Computed values

[GGA-PBEsol] isolated Rh adatom on Pd(100): d_min(adatom–Pd) at the lowest-energy adsorption site = 2.51 Å, height above the topmost atom of the clean surface at the most stable adsorption site = 1.54 Å, Bader charge q in the most favorable site = 0.10 e, abs(μ_spin) on the adatom (Hirshfeld, lowest site) = 1.03 μ_B